DFT results

Al5InN6 (P2/m) by PBE => V/N 9.2 Å^3/atom
alpha-Na2IrO3 by PBE => enthalpy of formation -1.21 eV/atom
tetragonal Ca2TiZrO6 (No. 123) by r²SCANh => calculated lowest direct bandgap 3.770 eV
monoclinic Sc5AlN6 (No. 12), under biaxial strain of +3% in the (001) plane by HSE06 => calculated band-gap energy 1.13 eV
Na3AgO (Pm-3m) by PBEsol => electron effective mass 0.18 mₑ
hexagonal PdIrGe (No. 194) by PBEsol => calculated band-gap energy 0.00 eV
CaF2-type CoSi2, at p = 4 GPa by SevenNet-l3i5 (machine-learned potential) => enthalpy relative to the P-3m1 phase -300.8 meV per atom
tetragonal Pb2TiHfO6 (No. 123), at p = 4 GPa by r²SCAN (remark: doubtful) => electron effective mass 0.78 mₑ
orthorhombic Ti2TaVSi4 (No. 47), uniaxially strained by +2.4% along [100], zero transverse strain by PBE => electronic DOS in a window of about ±0.2 eV centered on the Fermi energy 0.611 states/eV per atom
ScAl2GaO6 (R3) by PBEsol => bulk modulus 214 GPa
hexagonal HfMoN2 (No. 187), under biaxial strain of -3% in the (0001) plane by PET-OMAD-S (machine-learned potential) => wavenumber of the lowest-lying optical phonon at the Brillouin zone centre (negative if imaginary) 79.85 cm-1
monoclinic Pb3Hg2Te5 (No. 12), under biaxial strain of -2.4% in the (100) plane by PBE => electronic DOS in a window of about ±0.2 eV centered on the Fermi energy 0.280 states/eV per atom